First-principles data

zinc zirconium tin oxide Zn2ZrSn3O10 (#8) / DFT-r2SCAN / computed energy gap: 2.33 eV
intermetallic Ni2Sn (#194), (10-10) slab, 11.0 Å thick film / HISS / computed energy gap: 0.00 eV
intermetallic Ti2Nb5Mo (#139), (100) slab, 11.4 Å thick film / SOGGA / computed energy gap: 0.00 eV
HfTeHI (#160) / HISS+SOC / computed energy gap: 1.96 eV
ordered Hf0.2Zr0.8Se2 (#12) / HSE06+D3 / computed energy gap: 1.02 eV
intermetallic TiIn (#51), (110) slab, 10.2 Å thick film / HSEsol / computed energy gap: 0.00 eV
magnesium boride Mg2B (#12) / DFT (LDA) / computed energy gap: 0.00 eV
intermetallic LaIrSn3, slab model of the (100) surface, around 10 Å in thickness, indices relative to the ordered structure's axes, outermost Sn exchanged for Cd / DFT-r2SCAN / computed energy gap: 0.00 eV